ωB97M-V//r2SCAN+rVV10 gives the etch step (*F)2(*O)3AlF → the surface without it + AlF3(g) (AlF3 leaving; once the site has reacted with 3 HF) on Al₂O₃(0001) (α phase, bare surface) (lateral cell area of 1.37 nm²) (remark: not checked against measurements; it's only for a move to another site; the saddle may be that of another motion) an Ea of 3.84 eV.
r2SCAN+rVV10 predicts that H adsorbed on clean Al(110), coverage 13.3 nm⁻² (lateral cell area of 0.90 nm²) (remark: a rebuilt layer, which a real surface needn't reach; from a provisional projection) has a baseline mean ICOHP per surviving Al–Al back bond, prior to modification, surface Al that goes on to bond 1 added H of -1.96 eV and an average back-bond ICOHP to Al after surface modification (unbroken bonds, surface Al with 1 added H) of -1.89 eV.
r2SCAN+rVV10 predicts that Mo/Ru(0001) (single adatom, 3% biaxial compression) has a d_min(adatom–Ru) at the saddle point of the lowest-energy hopping path of 2.26 Å, a perpendicular height at the transition state for the most favourable hop, referenced to the clean surface's highest atom of 1.84 Å, a net Bader charge at the saddle point of the lowest-energy hopping path of 0.52 e and a magnitude of the adatom's Hirshfeld magnetic moment (spin only) at the easiest hop's transition state of 0.00 μ_B.
DD-PBE0 on HSE06 geometries gives a vacancy of N next to interstitial H in beta-Si3N4 [P63/m] (charge +1, spin 1/2, on the N site with 3 Si at a mean 1.73 Å, about Cs symmetry, nucleus: N with 3 Si at 1.69 to 1.74 Å, 3.16 Å from the atom with the most spin) (remark: this charge is never the stable one) a ¹⁴N isotropic hyperfine coupling constant of 25.4 MHz, a nitrogen-14 anisotropic hyperfine parameter (A∥ − a)/2 of 4.05 MHz, a CQ(¹⁴N) of -2.09 MHz and a spin density integrated over the atom's Voronoi cell of 0.082 electrons.
PBEsol predicts that Cᵢ in monoclinic hafnia (at the lowest point of the migration energy curve) (remark: a rival form or path lies close; not checked against measurements) has a lowest eigenvalue of the elastic dipole tensor in charge state +4, with the Fermi level at the VBM (positive for lattice expansion) of 10.8 eV, an intermediate principal value of the force dipole tensor (elastic dipole, positive for dilation of the crystal) in the +4 charge state, EF at the valence band top of 13.8 eV and a P1 in the +4 charge state for EF = Ev (elastic dipole principal values ordered P1 ≥ P2 ≥ P3, positive for dilatation of the crystal) of 22.5 eV.
HSE06 band edges on the r2SCAN+rVV10 line-up gives a shorted capacitor of polar (Pca21) ZrO2 (001) between Ru(0001) electrodes (8 cation planes thick, hcp Ru strained to fit the film, abrupt single-domain model, polarization counted from cubic fluorite) (remark: this method missed its lab check; the electrode is strained by up to 5.5%) an n-type Schottky barrier with polarisation pointing away from the interface of 2.39 eV, an electron barrier Φe at the interface with positive bound polarization charge of 2.59 eV, a φBp at the interface where P points from the electrode into the film of 3.16 eV and a Schottky barrier for holes ΦBp (P toward the contact) of 2.96 eV.
r2SCAN predicts that cobalt disilicide [Fm-3m, no. 225] (CaF2-type, tensile loading along [100] at a fixed hydrostatic tensile stress of 2 GPa, remaining stresses relaxed, σ and ε referenced to the hydrostatic state) (remark: run without spin, though a magnetic state lies lower at the highest stress; past the first instability in r2SCAN) has a true stress at 45% elongation of 38.7 GPa, a true stress at 47.5% elongation of 39.4 GPa, a true stress at 50% elongation of 40.0 GPa, a true stress at 52.5% elongation of 40.3 GPa, a true stress at 55% elongation of 40.5 GPa and a true stress at 57.5% elongation of 40.5 GPa.
B2GP-PLYP-D3(BJ)//ωB97X-D3(BJ) predicts that the gas-phase dissociative ionization e⁻ + Cr(CO)5 → Cr(CO)4 + CO⁺ + 2 e⁻ (remark: this method's mean absolute error is over its lab check's limit) has a thermochemical threshold at 0 K of 15.85 eV.
HISS gives interstitial H near the interface of nitrided SiO2 on 4H-SiC(11-20) (on the a-SiO₂ side, 5.5 Å from interface 1, bonds: 1 O at charge +1, 1 Si at charge -1) (remark: one site in one model; its depth differs with its charge; the same calculation in HSE06 missed its lab check) an effective electron correlation energy, U_eff, of the defect in charge state 0 of -1.18 eV.
ωB97X-D3(BJ) predicts that gaseous Zr(MeCp)2Me(OMe) (name: methoxo(methyl)bis(methylcyclopentadienyl)zirconium) has a zero point energy (ZPE) of 8.272 eV.
optB88-vdW//rev-vdW-DF2 gives V₄P₃ [Cmcm, no. 63] (remark: not checked against measurements) a formation energy from the elements (from solid V and black phosphorus) of -0.83 eV per atom.
r2SCAN+rVV10 predicts that a single Co adatom on Pt(111) (remark: this method missed its lab check on metal adatoms; the program warned about an electronic state) has an energy change on adsorbing an isolated atom on the surface (negative if bound) of -4.154 eV.
PBEsol gives iridium cluster (n = 6) on a bare alpha-phase MoO₃(010) substrate (lowest-energy structure found, unreacted with the surface) (remark: the same calculation in r2SCAN+rVV10 missed its lab check; rests on an intact structure that is metastable against reacting with the surface) an E_frag (4 + 2 atoms, fragments adsorbed) of 1.39 eV.
r2SCAN on HSE06 geometries gives interstitial C next to interstitial C in C [Fd-3m] (charge -1, spin 1/2, about C1 symmetry, nucleus: C with 3 C at 1.28 to 1.41 Å, part of the defect, 2.36 Å from the atom with the most spin) (remark: in a test radical the isotropic part was over 25% off the all-electron value) an A_iso(¹³C) of 2.08 MHz and a dipolar ¹³C hyperfine coupling constant T (A∥ = a_iso + 2T) of 0.71 MHz.
ωB97M-V/SMD//B3LYP-D4 with no outer waters gives [NbOF₂(OH)(H₂O)₂](aq) (distorted octahedral, S = 0) an IAO charge on Nb of 1.91 e, a mean partial charge per fluorine ligand in the intrinsic atomic orbital basis of -0.57 e, a ⟨q_IAO⟩ of the H₂O ligands of 0.15 e, an IAO charge on the hydroxide ligand of -0.38 e, an intrinsic atomic orbital (IAO) partial charge of the oxo ligand of -0.68 e and a charge of the most positive hydrogen atom in the intrinsic atomic orbital basis of 0.443 e.
PBEsol predicts that the MnP-type NiSi (110) twin boundary with Mn in place of Si (with 1.47 solute atoms per square nanometre) has a moment on the Mn solute atom of 3.30 μ_B.